DFT results

Within r2SCAN on HSE06 geometries, P on O's site in α-quartz SiO2 (space group P3221) (charge +1, spin 1, about C1 symmetry, nucleus: O with 2 Si at 1.60 to 1.63 Å, 3.02 Å from the atom with the most spin) (remark: the ground state is unsure; in a test radical the isotropic part was over 25% off the all-electron value) is found to have a ¹⁷O hyperfine coupling (A_xx + A_yy + A_zz)/3 of -11.9 MHz and an anisotropic ¹⁷O hyperfine coupling constant b (A∥ = a + 2b) of -3.23 MHz.